Simulation summary

According to r2SCAN+D3(BJ), a neutral vacant selenium site (Va_Se) (site 1 of 4) in Hf3TaS4Se4 (Cm) (24-atom simulation cell) has an average DOS within approximately ±0.4 eV of the Fermi level of 0.347 states/eV per atom.

According to r2SCAN, the (110) Zr2Co2Sn surface (Cmmm) (11.2 Å thick film) has a work function φ of 3.59 eV.